With rev-vdW-DF2, we obtain for the loss of O from cyclo[CH(O)CHCHCHCHCH](a) to yield C₆H₆(a) + O(a) on Ru(0001) (remark: not checked against measurements) a reaction energy (each species adsorbed separately) of -1.35 eV.

Calculations on an In atom (bonded to 5 O; 3.66 Å from the defect) at an O vacancy (charge 0; the missing O was bonded to 2 In, 1 Ga and 1 Zn; nearest metals Zn at 1.7 Å, Ga at 1.7 Å, In at 2.6 Å, In at 3.0 Å and In at 3.7 Å) in a-In–Ga–Zn–O with cation ratio In:Ga:Zn = 3:2:1 with r2SCAN (remark: not checked against measurements; a learned potential made the glass; with the core hole its sign may differ) yield an initial-state In 1s binding-energy shift (relative to its element's mean in the defect-free film) of 0.07 eV and an initial-state In 1s binding-energy shift (relative to the same atom without the defect) of -0.03 eV.

Calculations on Ga-substituted m-phase Hf₀.₅Zr₀.₅O₂ (P21/c) with a Ga cation fraction of 6.25% and a compensating O-vacancy fraction of 1.56% (in-plane cell vectors of the polar phase's (111) plane scaled by -1% biaxial strain, own orientation of lowest energy, one special quasi-random Hf₁₅Zr₁₅Ga₂O₆₃ cell) with r2SCAN+rVV10 (remark: not checked against measurements; the monoclinic phase is strongly distorted) yield a shortest edge of the pseudocubic cell of 5.054 Å, a middle edge of the pseudocubic cell of 5.132 Å and a longest edge of the pseudocubic cell of 5.338 Å.

Calculations on OOH on W(110) with rev-vdW-DF2 (remark: some starts fell apart, so it may be short-lived) yield a shortest bond from adsorbate O to surface W of 1.92 Å, a O-O bond length within the adsorbate of 1.47 Å and a O-H bond length within the adsorbate of 0.99 Å.

With r2SCAN, we obtain for Ni replacing Y (Ni(Y)) in bixbyite yttrium sesquioxide (ground-state configuration in each charge state) (remark: the supercell may bias an open shell's anisotropy; not checked against measurements) a slope of the formation energy with tensile biaxial strain in the (001) plane (charge -1, Fermi level at the valence band top) of 69 meV/%, a slope of the formation energy with tensile strain under uniaxial stress along [110] (charge -1, Fermi level at the valence band top, minimum over orientations) of 11 meV/% and a slope of the formation energy with tensile strain under uniaxial stress along [110] (charge -1, Fermi level at the valence band top, maximum over orientations) of 45 meV/%.

With PBE0-D3(BJ)//ωB97X-D3(BJ), we obtain for the gas-phase dissociation TeMeBr → TeMe + Br (remark: not checked against measurements) a bond dissociation energy at 0 K of 2.21 eV.

With DLPNO-CCSD(T)/CBS//B3LYP-D4 plus ωB97M-V/SMD solvation, we obtain for the aqueous cleavage of the Si-Si bond of SiH3-SiH3 (a cluster model of silicon) by H2F3⁻ (3 further explicit waters, etchant at 1 mol/L, associative path) (remark: this method missed its lab check; the change with temperature is unreliable) a log10 of the Eyring rate per bond in s⁻¹ (80 °C, 1 mol/L of etchant) of -3.8.

Calculations on an O atom (bonded to 1 In, 1 Ga and 2 Zn; 2.86 Å from the defect) at interstitial H (charge -1; as H on metal; nearest metals Ga at 1.6 Å, Zn at 2.0 Å, Zn at 2.4 Å, Ga at 3.1 Å and Zn at 3.1 Å) in a-InGaZnO₄ obtained at a quenching rate of 3 K ps⁻¹ with LAK on r2SCAN geometries (remark: such values missed their lab check; a learned potential made the glass; usually not the lowest form at this charge) yield a quadrupole coupling C_Q of ¹⁷O of -2.60 MHz.

With PBEsol ΔSCF on r2SCAN+rVV10 geometries, we obtain for an Al atom (in C4H10AlO; bonded to O and C, and to 3 O of the surface) of reacted AlMe2(OiPr) (split into C4H10AlO (on Al and O) and CH3 (on Al)) on bare α-Al2O3(0001) (coverage 0.73 per nm²) (remark: its lab check passed, but had no case like this; other products may be lower) a core-level Al 2p3/2 binding-energy shift (relative to the substrate's own line) of 1.28 eV.

Calculations on Al₀.₈₃Sc₀.₁₇N with 2.08% cation-site Gd doping in the layered-hexagonal (h-BN-type) phase, layers held planar (σ = 0, single SQS configuration, Al₃₉Sc₈GdN₄₈) with r2SCAN+rVV10 (remark: not checked against measurements) yield an energy relative to the wurtzite phase of 153.0 meV per formula unit.

Calculations on a N vacancy next to H at an interstitial site (V(N)–Hᵢ) in wurtzite gallium mononitride (charge +1, spin 1/2, about Cs symmetry, nucleus: Ga with 1 H at 1.79 Å and 3 N at 1.90 to 1.93 Å, 3.43 Å from the atom with the most spin) with HSE06 (remark: this charge is never the stable one; the isotropic part lacks core polarization) yield a principal ⁶⁹Ga hyperfine value (smallest in size) of 47.6 MHz, a principal ⁶⁹Ga hyperfine value (middle in size) of 48.6 MHz and a principal ⁶⁹Ga hyperfine value (largest in size) of 66.1 MHz.

With LAK, we obtain for Lu₂Ni₂In in P4/mbm (r2SCAN-relaxed structure) a ballistic conductance per area (across the (001) plane) of 0.493 ×10¹⁵ S/m², a ballistic conductance per area (across the (100) plane) of 0.388 ×10¹⁵ S/m², a ballistic conductance per area (across the (110) plane) of 0.407 ×10¹⁵ S/m², a ballistic conductance per area (across the (101) plane) of 0.509 ×10¹⁵ S/m² and a ballistic conductance per area (across the (111) plane) of 0.516 ×10¹⁵ S/m².

Calculations on B substituting for Al at the 180° domain wall on (213̄0) in wurtzite AlN (array of kinks spaced 2.5 cells apart on an IDB*, wall moves as the kinks move, defect of charge 0, wall area 123 Å²/defect) with LDA on r2SCAN+rVV10 geometries (remark: not checked against measurements) yield a binding energy to the wall (positive if they attract) of 0.197 eV and a size of its energy difference between the two domains of 0.000 eV.

With r2SCAN with HSE06 band edges, we obtain for In replacing Hf (In(Hf)) in polar orthorhombic hafnium(IV) oxide in Pca2₁ (remark: a further charge may be stable; this method missed its lab check) a highest stable charge of 1 e and a lowest stable charge of -1 e.

Calculations on gaseous MoH(CO)5⁻ (singlet, anion of: pentacarbonylhydridomolybdenum) with ωB97X-D3(BJ) yield a largest C-Mo-H angle of 180 degrees.

Calculations on Pt replacing Al (Pt(Al)) in TiAlN₂ in I4₁/amd (ordered alloy) with r2SCAN (remark: not checked against measurements) yield a solution energy (against bulk Pt and bulk Al) of 5.84 eV.